[r2SCAN+rVV10] 5-atom aluminum nucleus on the surface of monolayer MoS2, energetically preferred 3D or upright adsorption geometry: minimum Al–Al distance within the cluster = 2.61 Å, nearest-neighbour distance to surface S = 2.45 Å, total Bader charge of the cluster = 1.66 e, net Hirshfeld spin moment of the cluster = 0.4 μB, E_adh (vs. isolated cluster at its as-adsorbed geometry, positive if bound) = 2.06 eV
[r2SCAN+rVV10] 2-atom Al cluster on Si(100)-(2×1):H with one H on each dimer atom, most stable isomer identified, with any surface reaction (remark: it reacts with the surface, and a lower structure may well be missing): minimum Al–Al distance within the cluster = 2.60 Å, nearest-neighbour distance to surface H = 1.59 Å, total Bader charge of the cluster = 1.78 e, net Hirshfeld spin moment of the cluster = 0.0 μB, E_adh (vs. isolated cluster at its as-adsorbed geometry, positive if bound) = 2.46 eV
[r2SCAN+rVV10] Al_5 adsorbed on NH-for-N substituted TiN(111) (the next N layer fully replaced by NH), minimum-energy surface-parallel geometry (remark: an idealized termination): minimum Al–Al distance within the cluster = 2.95 Å, nearest-neighbour distance to surface N = 1.92 Å, total Bader charge of the cluster = 7.39 e, net Hirshfeld spin moment of the cluster = 0.0 μB, E_adh (vs. isolated cluster at its as-adsorbed geometry, positive if bound) = 9.45 eV
[r2SCAN+rVV10] 6-atom aluminum cluster adsorbed on the hydrogen-passivated 4H-SiC(0001) surface (one H per outermost Si), minimum-energy surface-parallel geometry: minimum Al–Al distance within the cluster = 2.57 Å, nearest-neighbour distance to surface H = 2.68 Å, total Bader charge of the cluster = 0.12 e, net Hirshfeld spin moment of the cluster = 0.0 μB, E_adh (vs. isolated cluster at its as-adsorbed geometry, positive if bound) = 0.68 eV